Q: What does r2SCAN meta-GGA give for GaNdSb2 (I-42d)?
A: The mean atomic volume is 26.8 Å³ per atom.

Q: What does r2SCAN+U give for ZnCo15C16O48 (R-3)?
A: The mean atomic volume is 9.4 Å³ per atom.

Q: What does r2SCAN meta-GGA give for GaPt5Mn2 (Pbam)?
A: The mean atomic volume is 14.8 Å³ per atom.

Q: What does r2SCAN meta-GGA give for Sc5CN4 (I4/m)?
A: The mean atomic volume is 11.7 Å³ per atom.

Task: estimate the r2SCAN meta-GGA result for Al4Co2Tc (R-3m).
Answer: mean atomic volume 13.6 Å³ per atom

Q: What does r2SCAN+rVV10 give for Ga3AsS3 (Cm)?
A: The mean atomic volume is 22.1 Å³ per atom.

Q: What does r2SCAN+rVV10 give for COF2 (P-42_1m)?
A: The mean atomic volume is 13.7 Å³ per atom.

Task: estimate the PBE0 result for Au8Ag7LiF32 (I422).
Answer: mean atomic volume 15.4 Å³ per atom

Task: estimate the r2SCAN+U+rVV10 result for FeCdCl4 (P-42c).
Answer: mean atomic volume 26.9 Å³ per atom

Q: What does r2SCAN meta-GGA give for HfNi2ZnAl4 (I4/mmm)?
A: The mean atomic volume is 14.2 Å³ per atom.

Task: estimate the r2SCAN meta-GGA result for Ni12Pt2Si7 (P-6).
Answer: mean atomic volume 11.3 Å³ per atom

Q: What does r2SCAN meta-GGA give for Sc3Se4 (I4/mmm)?
A: The mean atomic volume is 22.5 Å³ per atom.

Q: What does r2SCAN+rVV10 give for Nb5Si2As (I4/mcm)?
A: The mean atomic volume is 16.1 Å³ per atom.

Q: What does r2SCAN+rVV10 give for ordered In0.75Al0.25As (P-43m)?
A: The mean atomic volume is 26.6 Å³ per atom.

Q: What does r2SCAN meta-GGA give for ScFe3Si2 (P6/mmm)?
A: The mean atomic volume is 13.4 Å³ per atom.

Q: What does r2SCAN meta-GGA give for Au6Ca2Sb (P-3)?
A: The mean atomic volume is 21.6 Å³ per atom.